Calculated properties

Crystal	Space group	Method	Result	observed
AgAsS2	R-3, #148	r²SCAN shifted to the HSE06 gap	n∞ 2.75; high-frequency relative permittivity 7.57; optical constant n at 589 nm 3.03; Δn(λ → ∞) 0.341; birefringence value (Δn) at λ = 589 nm 0.439; direct-transition absorption onset at α = 1 × 10⁴ cm⁻¹ 2.49 eV	refractive index 2.6 (trechmannite, at 671 nm, lithium light), size of the birefringence 0.05 (trechmannite, at 589 nm)
SrCaPd4	F-43m	r2SCAN	Sr 4d PDOS at EF (states/eV/Sr atom) 0.22; Ca 3d PDOS at EF (states/eV/Ca atom) 0.13; Pd 4d PDOS at EF (states/eV/Pd atom) 0.35	-
Fr4HfS4	I-42m, #121	r²SCAN+rVV10	electric field gradient Vzz at Fr 12.9 ×10²¹ V/m²; EFG asymmetry (Fr) 0.34; electric field gradient Vzz at Hf -1.37 ×10²¹ V/m²; EFG asymmetry (Hf) 0.00; Hf quadrupolar coupling constant CQ (absolute value) 112 MHz; maximum hafnium nuclear quadrupole resonance (NQR) frequency 24.0 MHz	-
MgV2Se4	C2/m, #12	r²SCAN shifted to the HSE06 gap	calculated E_onset − Eg 0.08 eV; direct-transition absorption onset at α = 10 × 10⁴ cm⁻¹ 1.63 eV; coefficient of direct absorption for 589 nm light 25 per μm; photovoltaic efficiency limit of a 0.5 μm film from direct optical transitions 30.1 %	-